Simulation summary

With r2SCAN+U, we obtain for rhombohedral FrUBr$_{6}$ (francium uranium bromide) (R$\bar{3}$m) a VB1–VB2 splitting in the spin channel of the VBM of 0.00 eV.
With r2SCAN+U, we obtain for monoclinic Rb$_{3}$U$_{2}$Ge$_{2}$O$_{11}$ (P2$_{1}$/c) a VB1–VB2 splitting in the spin channel of the VBM of 0.00 eV and an energy separation between the spin-up and spin-down valence-band maxima of 1.17 eV.
Calculations on trigonal NaCaCeBr$_{6}$ (sodium calcium cerium bromide) (P$\bar{3}$1c) with r2SCAN+U yield a VB1–VB2 splitting in the spin channel of the VBM of 0.00 eV and an energy separation between the spin-up and spin-down valence-band maxima of 1.23 eV.
With r2SCAN+rVV10, we obtain for monoclinic GaPuCl$_{5}$ (gallium plutonium chloride) (C2/c) a VB1–VB2 splitting in the spin channel of the VBM of 0.03 eV.
With r2SCAN+rVV10, we obtain for triclinic C$_{14}$H$_{12}$Co$_{3}$N$_{2}$O$_{12}$ (P$\bar{1}$) a VB1–VB2 splitting in the spin channel of the VBM of 0.00 eV and an energy separation between the spin-up and spin-down valence-band maxima of 0.07 eV.
Calculations on BaUTaO6 (P-31c) with r2SCAN+U yield a VB1–VB2 splitting in the spin channel of the VBM of 0.00 eV and an energy separation between the spin-up and spin-down valence-band maxima of 1.32 eV.
With r2SCAN+U, we obtain for triclinic MgCoO$_{3}$ (magnesium cobalt oxide) (P$\bar{1}$) a VB1–VB2 splitting in the spin channel of the VBM of 0.26 eV.
With r2SCAN+U, we obtain for MgZrV2O6 (P1) a VB1–VB2 splitting in the spin channel of the VBM of 0.04 eV.
With r2SCAN+U, we obtain for tetragonal Ba$_{2}$SrCr$_{2}$O$_{6}$ (barium strontium chromium oxide) (I4/mmm) a VB1–VB2 splitting in the spin channel of the VBM of 0.10 eV.
With r2SCAN meta-GGA, we obtain for triclinic Ba$_{2}$(O$_{2}$)F$_{6}$ (P$\bar{1}$) a VB1–VB2 splitting in the spin channel of the VBM of 0.10 eV.
With r2SCAN meta-GGA, we obtain for triclinic Ag$_{2}$PdGaF$_{6}$ (silver palladium gallium fluoride) (P$\bar{1}$) a VB1–VB2 splitting in the spin channel of the VBM of 0.12 eV.
With r2SCAN meta-GGA, we obtain for triclinic BaIrO$_{4}$ (barium iridium oxide) (P$\bar{1}$) a VB1–VB2 splitting in the spin channel of the VBM of 0.00 eV.
With r2SCAN meta-GGA, we obtain for Li2BaNpF8 (C2) a VB1–VB2 splitting in the spin channel of the VBM of 0.14 eV and an energy separation between the spin-up and spin-down valence-band maxima of 2.62 eV.
With r2SCAN+U, we obtain for O3-sodium ferrite a VB1–VB2 splitting in the spin channel of the VBM of 0.00 eV.
With r2SCAN+U, we obtain for Na3Co3MnO8 (R-3m) a VB1–VB2 splitting in the spin channel of the VBM of 0.00 eV.
With r2SCAN meta-GGA, we obtain for monoclinic TlBi$_{2}$PuO$_{8}$ (thallium bismuth plutonium oxide) (C2/m) a VB1–VB2 splitting in the spin channel of the VBM of 0.24 eV.
With r2SCAN+U, we obtain for rhombohedral CdNiGa$_{4}$O$_{8}$ (cadmium nickel gallium oxide) (R3m) a VB1–VB2 splitting in the spin channel of the VBM of 0.00 eV.
Calculations on monoclinic RbCrP$_{2}$Se$_{5}$S$_{2}$ (C2) with r2SCAN+rVV10 yield a VB1–VB2 splitting in the spin channel of the VBM of 0.11 eV.
With r2SCAN+U, we obtain for trigonal Cr$_{2}$UO$_{6}$ (chromium uranium oxide) (P$\bar{3}$1m) a VB1–VB2 splitting in the spin channel of the VBM of 0.00 eV.
With r2SCAN meta-GGA, we obtain for Ba3FeN3 (P63/m) a VB1–VB2 splitting in the spin channel of the VBM of 1.25 eV.
Calculations on Cs2USBr5 (I4mm) with r2SCAN+U yield a VB1–VB2 splitting in the spin channel of the VBM of 0.00 eV.
Calculations on CaCr2(P2O7)2 (P1) with r2SCAN+U yield a VB1–VB2 splitting in the spin channel of the VBM of 0.18 eV.
With r2SCAN+U, we obtain for MnPO4·H2O (C2/c) a VB1–VB2 splitting in the spin channel of the VBM of 0.00 eV.
With r2SCAN+rVV10, we obtain for Tl2AcNpSe4 (P2/m) a VB1–VB2 splitting in the spin channel of the VBM of 0.22 eV.